Computed values

Formula, Functional, Remark, Result
oxygen vacancy (V_O) in amorphous InGaZnO4 quenched at 270 K/ps, DFT-HSE06, "a learned potential made the glass; probably too shallow; leaves out levels buried in the valence band; some of its traps are shallow in r2SCAN, and may ionise in a larger cell", "std. dev. over sites of the occupied defect KS level, charge 0 0.40 eV"
vacant O site in amorphous In–Ga–Zn oxide (In:Ga:Zn = 5:1:3), DFT-HSE06, "a learned potential made the glass; probably too shallow; leaves out levels buried in the valence band; some of its traps are shallow in r2SCAN, and may ionise in a larger cell", "std. dev. over sites of the occupied defect KS level, charge 0 0.36 eV"
one H atom captured in an O vacancy in a-InGaZnO_x (In:Ga:Zn = 4:2:3), HSE06 (relaxed in HSE06), "a learned potential made the glass; not checked against measurements; leaves out levels buried in the valence band; some of its traps are shallow in r2SCAN, and may ionise in a larger cell", "std. dev. over sites of the occupied defect KS level, charge -1 0.25 eV"
one H atom captured in an O vacancy in a-InGaZnO_x (In:Ga:Zn = 3:1:1), HSE06 (relaxed in HSE06), "a learned potential made the glass; not checked against measurements; leaves out levels buried in the valence band; some of its traps are shallow in r2SCAN, and may ionise in a larger cell", "std. dev. over sites of the occupied defect KS level, charge -1 0.30 eV"
one H atom captured in an O vacancy in a-InGaZnO_x (In:Ga:Zn = 1:1:2), DD-PBE0, "a learned potential made the glass; not checked against measurements; leaves out levels buried in the valence band; some of its traps are shallow in r2SCAN, and may ionise in a larger cell", "std. dev. over sites of the occupied defect KS level, charge -1 0.36 eV"
single H trapped at an O vacancy in amorphous In–Zn–O with an In:Zn cation ratio of 1:5, DD-PBE0, "a learned potential made the glass; not checked against measurements; leaves out levels buried in the valence band; some of its traps are shallow in r2SCAN, and may ionise in a larger cell", "std. dev. over sites of the occupied defect KS level, charge -1 0.37 eV"
interstitial H in amorphous In-Ga-O with an In/Ga atomic ratio of 1/1, DD-PBE0, "a learned potential made the glass; not checked against measurements; leaves out levels buried in the valence band; some of its traps are shallow in r2SCAN, and may ionise in a larger cell", "standard deviation over sites of the filled Kohn-Sham defect level (charge -1, as a hydroxyl beside two trapped electrons) 0.42 eV"
vacant O site in amorphous In–Ga–Zn oxide (In:Ga:Zn = 4:1:1), DFT-r2SCAN, "a learned potential made the glass; probably too shallow; leaves out levels buried in the valence band; some of its traps are shallow in r2SCAN, and may ionise in a larger cell", "std. dev. over sites of the occupied defect KS level, charge 0 0.26 eV"